FePd2O6 (space group P-31m), sheet, 2 layers | v2-sregTM | maximum site-projected spin moment 1.760 μB
tetragonal FePt₃ (space group No. 123), Pd incorporated on the Pt sublattice (PdPt) (site 1 of 2), site fraction 1/24 | PBEsol | substitution energy E_sub 0.1 eV
L12 CrNi₃ (space group No. 221), neutral Ni-on-Cr antisite (NiCr), 32-atom supercell, Cr-rich conditions | HSE06 (remark: doubtful: it includes the strain energy of another functional's geometry) | E_form -1.8 eV
cubic WRu₂Al (space group No. 225) | BLYP | electronic DOS in a window of about ±0.2 eV centered on the Fermi energy 1.182 states/eV per atom | ⟨v_F⟩ 2.357 10⁵ m/s
tetragonal RhCu₄Zn₅ (space group No. 123), (110)-oriented surface, 8.3-Å-thick slab | HSE06 (remark: doubtful: it includes the strain energy of another functional's geometry) | surface energy 1.3 J/m²
rhombohedral ordered Hg₀.₂Zn₀.₈Se₀.₂Te₀.₈ (space group No. 160), (11-20)-oriented surface, 8.6-Å-thick slab | HSE06 | mean nearest-neighbour distance 2.576 angstrom | extent of the slab's atomic coordinates along the surface normal 7.563 angstrom | minimum atomic pair distance r_min 2.401 angstrom
orthorhombic CaCoGa₄ (space group No. 51) | r2SCAN | lattice parameter a 7.648 angstrom | b-axis length 3.918 angstrom | lattice constant c 6.793 angstrom | mass per unit volume 6.166 g/cm^3 | mean nearest-neighbour distance 2.514 angstrom | minimum atomic pair distance r_min 2.279 angstrom
Al2NP (space group Pmc21) | PET-OMAD-S+D3(BJ) (machine-learned potential) | Debye temperature from elastic wave velocities 641.4 K